DFT results

| formula | space group | system | method | remark | E<sub>surf</sub> [J/m2] | measured |
|---|---|---|---|---|---|---|
| orthorhombic Y<sub>2</sub>TiN | Immm, #71 | (105) surface | r²SCAN | - | 1.19 | - |
| rhombohedral NaInSe<sub>2</sub> | R-3m, #166 | (10-14) surface | r²SCAN | - | 0.27 | - |
| Cu8Ga7AlO16 | C2/m | (130) surface | r²SCAN | - | 1.02 | - |
| trigonal Ge<sub>3</sub>TeSe<sub>2</sub> | P3m1, #156 | (10-13) surface | r²SCAN+D4 | - | 0.33 | - |
| MgAl<sub>2</sub>O<sub>4</sub> spinel | - | (100) surface | r²SCAN+U+rVV10 | may be polar | 2.65 | MgAl2O4 (spinel, Fd-3m): mean surface energy = 1.8 J/m² (surface enthalpy, average over faces, derived indirectly, oxide melt solution calorimetry) |
| orthorhombic TaReSi | Ima2, #46 | (121) surface | r²SCAN | - | 2.63 | - |
| triclinic La<sub>8</sub>RuV<sub>7</sub>O<sub>32</sub> | P1, #1 | (011) surface | r²SCAN | - | 0.58 | - |
| orthorhombic Ac<sub>3</sub>InS<sub>6</sub> | Cmc2<sub>1</sub>, #36 | (110) surface | r²SCAN+rVV10 | - | 0.70 | - |
| hexagonal BaPt | P6<sub>3</sub>/mmc, #194 | (10-10) surface | r²SCAN | - | 0.60 | - |
| Y2Cu17 | R-3m | (0001) surface | r²SCAN | - | 1.52 | - |
| Cu2ZnSnTe3Se | P1 | (111) surface | r²SCAN+rVV10 | - | 0.55 | - |
| tetragonal MgGa<sub>2</sub>GeN<sub>4</sub> | I-42m, #121 | (103) surface | r²SCAN | - | 2.34 | - |
| orthorhombic K<sub>3</sub>ScSb<sub>2</sub> | Ibam, #72 | (110) surface | r²SCAN+rVV10 | - | 0.36 | - |
| Ti5N2 | C2/c | (100) surface | PBEsol | - | 2.41 | - |
| L12 Co<sub>3</sub>Pt | - | (221) surface | r²SCAN | - | 2.27 | - |
| Sc4AuGa3 | Pm | (10-1) surface | r²SCAN+rVV10 | - | 1.64 | - |